Crystal & Symmetry & Case & Functional & Result \\
\hline
Sr4Ir2O9 & P321 & (11-20) surface & r2SCAN meta-GGA & surface energy 0.84 J/m² \\
PbBi$_4$Si$_5$O$_{18}$ & Pm & - & DD-r2SCANH with spin-orbit coupling & computed band gap 4.42 eV \\